At the DFT (r2SCAN) level, AlTaPt2 (space group Pmm2) shows a cell volume per atom of 15.6 Å^3/atom.
According to PBE0, S2Se2SnZr (space group Imm2) has a theoretical lowest direct band-gap energy E_dir of 1.345 eV.